Calculations on a surface Rh atom (bonded to 9 Rh, and to C of the adsorbate; 0.1 Å above the adsorbate-free surface's top heavy atom; one of 2 alike) beside reacted CH2 (split into CH (on Rh) and H (on Rh)) on Rh(111) (clean surface) (coverage 1.01 per nm²) with r²SCAN on r²SCAN+rVV10 geometries (remark: other products may be lower) yield a Bader charge of Rh (ground state) of 0.07 e and a Bader charge of Rh (with the core hole, counting its charge) of -0.07 e.